Simulation summary

Compound, Symmetry, Functional, Result, measured
Zr5Ta3C8, R-3m, DFT (PBE), volume 12 Å³/atom, -
URhGe2, Immm, DFT (r2SCAN), volume 19 Å³/atom, -
Cr2Co4GeTe, P4/mmm, DFT (PBE), largest atomic moment 2.82 μB; magnetisation 1.13 T; size of the spin polarisation at Fermi level 77 %; lead of parallel spins over the best other order 47 meV per magnetic atom, -
Ba2Fe2O5, P4/mmm, r2SCAN+U, net moment 0.0 μB/atom, -
RbAuO2, Cmcm, DFT (PBE), net moment 0.0 μB/atom, -
CaPtO2, C2/m, hybrid DFT (HSE06), net moment 0.0 μB/atom, -
Na2LiNbO4, Pc, DFT (r2SCAN), energy of formation -2.5 eV/atom, -
BaBeAs2, P21/m, DFT (PBE), volume 23 Å³/atom, -
Ta4Co2Cu3Al3, Amm2, DFT (PBE), density 10.92 g/cm³; energy above competing phases 57 meV/atom; cohesive energy 5.54 eV/atom; states at Fermi level 1.13 per eV per atom, -
W2Mn3B5, Amm2, DFT (r2SCAN), energy of formation -0.4 eV/atom, -
MoS2, Cm, DFT (PBE), density 4.57 g/cm³; energy above competing phases 134 meV/atom; cohesive energy 4.90 eV/atom, "MoS2 (P63/mmc): cohesive energy = 5.13 eV per atom (heats of formation); MoS2 (hexagonal, molybdenite, P63/mmc): density = 5.06 g/cm³ (288 K)"
Rh5Be4Ge, Cmmm, DFT (r2SCAN), net moment 0.0 μB/atom, -
KAg3Te3, Fmmm, r2SCAN+rVV10, volume 30 Å³/atom, -
NaInTe2, I-42d, r2SCAN+rVV10, density 4.39 g/cm³; cohesive energy 2.90 eV/atom, -
Cs2LiVO4, F-43m, DFT (PBE), energy of formation -2.2 eV/atom, -
BeCO3, R-3c, hybrid DFT (HSE06), computed least direct gap 6.88 eV; density 3.22 g/cm³, -